DFT (r2SCAN) run on Hf3N2 (R-3c) finished: reflectivity at 450 nm = 35 %, reflectivity at 550 nm = 42 %, reflectivity at 633 nm = 45 %, reflectivity at 650 nm = 46 %
DFT (r2SCAN) run on Ag2AuZn (I4/mmm) finished: reflectivity at 450 nm = 71 %, reflectivity at 550 nm = 89 %, reflectivity at 633 nm = 92 %, reflectivity at 650 nm = 93 %